Simulation summary

formula  space group  case  functional  remark  surface energy [J/m2]
Hf3Zr2Ti2N7  C2/m  (100) surface, 9.8 Å film  MACE-MPA-0 (machine-learned potential)  -  1.84
Ca$_4$Sr$_8$Ba  I4/m, No. 87  (100)-oriented surface, 7.4 Å film  HSE06  doubtful: it includes the strain energy of another functional's geometry  0.41
Mg2LaZn2  I4/mmm  (100) surface, 4.3 Å film  r2SCAN  -  0.98
TaNb2VN4  P3m1  (11-20) surface, 5.8 Å film  r2SCAN  -  2.97
Zn$_3$S$_2$Se  P3m1, No. 156  (11$\bar{2}$0)-oriented surface, 3.9 Å film  TPSS  doubtful: it includes the strain energy of another functional's geometry  0.27
MgAg2GeSe4  I-4  (100) surface, 11.9 Å film  PET-OMat-S (machine-learned potential)  -  0.38
Hf2Zn2Ga  Cmmm  (100) surface, 10.5 Å film  r2SCAN  -  1.95
AgAu$_3$  I4/mmm, No. 139  (100)-oriented surface, 6.1 Å film  PET-MAD-S 1.6 (machine-learned potential)  -  1.04
GaIrRuCr  F$\bar{4}$3m, No. 216  (110)-oriented surface, 6.3 Å film  PBEsol+SOC  not the ground state  2.42
AuHf$_6$As$_2$  P$\bar{6}$2m, No. 189  (10$\bar{1}$0)-oriented surface, 12.8 Å film  SOGGA  doubtful: it includes the strain energy of another functional's geometry  1.99
SrYAgSTe2  Cmcm  (010) surface, 21.4 Å film  r2SCAN  -  0.56
Cs2WBr6  Fm-3m  (111) surface, 18.3 Å film  r2SCAN  -  0.09
InCdPS  R3m, No. 160  (11$\bar{2}$0)-oriented surface, 4.1 Å film  PBEsol  -  0.47
Au$_2$MgCa  P4/mmm, No. 123  (110)-oriented surface, 4.8 Å film  r2SCAN  -  0.74
LaScAl2  P4/mmm  (110) surface, 10.0 Å film  HSE06  doubtful: it includes the strain energy of another functional's geometry  1.04
TaNb2Mo3  Cmm2  (100) surface, 9.6 Å film  SevenNet-l3i5 (machine-learned potential)  -  2.56